Crystal, Symmetry, Method, Electronic permittivity, Ionic permittivity, Refractive index, Birefringence, Reflectance below the gap, Electronic polarisability [Å³ per formula unit]
Sr2MgBiP, Cmc21, r²SCAN and r²SCAN+rVV10, 8.52, 8.05, 2.92, 0.115, 0.240, 25.8